First-principles data

Formula  Case  Theory  Post-reaction bond distance R(Si-C) of the newly formed bond [angstrom]  Post-reaction bond distance R(Si-H) of the newly formed bond [angstrom]
H-covered 4H-SiC(000-1)  reaction SiH4(g) + H* → SiH3* + H2(g) (exchange with a surface group; the molecule's Si atom gives one of its own H atoms to the leaving group, and takes the surface's) at a surface C atom, 0.98 nm² cell  r2SCAN+rVV10  1.86  1.49